First-principles data

* rhombohedral IGZO (InGaZnO$_{4}$) (space group R3m), sheared by +4.5% between the [11-20] and [1-100] axes: mBJ (remark: doubtful) harmonic average of the effective mass of holes over crystal directions 1.828 m_e
* tetragonal zinc indium sulfide Zn$_{5}$In$_{2}$S$_{8}$ (space group I-4m2), uniaxial [110] strain of -0.8%: r²SCAN harmonic average of the effective mass of holes over crystal directions 0.614 m_e
* hexagonal Al$_{2}$TeSe (space group P-6m2): PBEsol+D3 harmonic average of the effective mass of holes over crystal directions 0.351 m_e
* cubic barium tin oxide Ba$_{3}$SnO$_{5}$ (space group P-43m), in the unit cell of Ba$_{3}$GeO$_{5}$: GGA-PBEsol (remark: doubtful) harmonic average of the effective mass of holes over crystal directions 0.959 m_e
* Ga4AlAs5 (space group I-4), +0.5% biaxial strain in the (001) plane: GGA-PBEsol harmonic average of the effective mass of holes over crystal directions 0.102 m_e, energy difference ΔE with respect to the unstrained lattice 0.345 meV atom⁻¹, average in-plane normal stress (+ tensile, − compressive) 0.532 GPa
* triclinic C$_{8}$H$_{9}$NSe (space group P-1): r2SCAN+D3(BJ) (remark: doubtful) harmonic average of the effective mass of holes over crystal directions 3.199 m_e
* monoclinic Ga$_{2}$Al$_{2}$S$_{5}$Se (space group C2): GGA-PBEsol harmonic average of the effective mass of holes over crystal directions 0.610 m_e, polycrystalline shear modulus in the Voigt-Reuss-Hill approximation 40.90 GPa, Young's modulus (Voigt–Reuss–Hill average) 107.1 GPa, ν$_{VRH}$ 0.309, v$_{L}$ (polycrystal) 6.102 km/s
* ilmenite-type calcium tin oxide, biaxially strained by -4.5% in the (0001) plane, cell otherwise fixed: r²SCAN (remark: doubtful) harmonic average of the effective mass of holes over crystal directions 2.384 m_e
* orthorhombic silver mercury indium sulfide AgHg$_{2}$InS$_{4}$ (space group Pmn2$_{1}$): r²SCAN harmonic average of the effective mass of holes over crystal directions 0.184 m_e
* CsTaF6 (space group R-3m): r²SCAN (remark: doubtful) harmonic average of the effective mass of holes over crystal directions 4.443 m_e
* rhombohedral Cu$_{3}$AsSe$_{3}$ (space group R3c): GGA-PBEsol (remark: doubtful: the gap is so narrow that the bands may be inverted) harmonic average of the effective mass of holes over crystal directions 1.103 m_e
* bismuthinite (bismuth trisulfide) (space group Pnma), uniaxial [001] strain of -1%: r2SCAN+D3(BJ) harmonic average of the effective mass of holes over crystal directions 2.167 m_e, energy difference ΔE with respect to the unstrained lattice 0.480 meV atom⁻¹, σ$_{uniaxial}$ (tensile > 0) -0.584 GPa
* rhombohedral lead indium tin oxide PbIn$_{2}$SnO$_{6}$ (space group R-3), at 3 GPa: GLLB-SC (remark: doubtful) harmonic average of the effective mass of holes over crystal directions 1.478 m_e
* Cd2SnO4 (space group C2/m): OFR2 (remark: doubtful) harmonic average of the effective mass of holes over crystal directions 1.513 m_e
* Cd2Pb3O8 (space group C2/m): r²SCAN (remark: doubtful) harmonic average of the effective mass of holes over crystal directions 2.052 m_e
* Ag2MoTe4 (space group I-42m): rVV10+U (remark: doubtful: the gap is so narrow that the bands may be inverted) harmonic average of the effective mass of holes over crystal directions 0.547 m_e